{"formula": "KCoS2", "sg": "R3m", "xc": "PBEsol", "Debye temperature derived from elastic moduli [K]": 425.9}
{"formula": "BaCaCdSb2", "sg": "Cmc21", "xc": "PBEsol", "Debye temperature derived from elastic moduli [K]": 215.9}
{"formula": "AgCaSbO4", "sg": "I-4", "xc": "PBEsol", "Debye temperature derived from elastic moduli [K]": 118.8}
{"formula": "Ba2HgS2Br2", "sg": "C2/m", "xc": "SevenNet-0 (machine-learned potential)", "Debye temperature derived from elastic moduli [K]": 91.43}
{"formula": "Li4CdN2", "sg": "R-3m", "xc": "PBEsol", "Debye temperature derived from elastic moduli [K]": 515.5}
{"formula": "LiBiOSe", "sg": "P4/nmm", "xc": "rVV10", "Debye temperature derived from elastic moduli [K]": 265.8}
{"formula": "ordered PbS0.6Se0.4", "sg": "C2/m", "xc": "PBEsol", "Debye temperature derived from elastic moduli [K]": 219.9}
{"formula": "VRuGe", "sg": "P-6m2", "xc": "PBEsol", "Debye temperature derived from elastic moduli [K]": 390.0}
{"formula": "PtIr2", "sg": "P-3m1", "xc": "PBEsol", "Debye temperature derived from elastic moduli [K]": 378.6}
{"formula": "monocalcium gallate", "sg": "P21", "xc": "HSE06", "Debye temperature derived from elastic moduli [K]": 426.6}
{"formula": "dihafnium sulfide", "sg": "P-3m1", "xc": "r2SCAN", "Debye temperature derived from elastic moduli [K]": 306.8}
{"formula": "RuAgO3", "sg": "Pmmm", "xc": "PBEsol", "Debye temperature derived from elastic moduli [K]": 371.8}